Simulation summary

We ran HSE06 (relaxed in HSE06) on interstitial oxygen in amorphous indium zinc oxide (In:Zn = 5:1) (mean over sites) (remark: a learned potential made the glass; not checked against measurements; it may sooner change its charge at most sites; a lower hop is often missed) and found that its lowest single-hop barrier (charge -2, the spare oxide ion moves on) is 0.86 eV and its lowest single-hop barrier (charge 0, the O-O bond passes to another pair of O) is 1.52 eV.
When Cl at an interstitial site in amorphous In-Ga-Zn oxide (In:Ga:Zn = 4:1:1 at. ratio) (mean over sites) is calculated with DD-PBE0 (remark: a learned potential made the glass; not checked against measurements; a lower hop is often missed; one hop doesn't show how mobile it is), the lowest single-hop barrier (charge -1, Cl moves to another place) is 1.65 eV.